Computed values

Formula & Symmetry & Functional & Theoretical bandgap energy [eV] \\
\hline
HgRhF6 & R-3 & hybrid DFT (HSE06) & 2.04 \\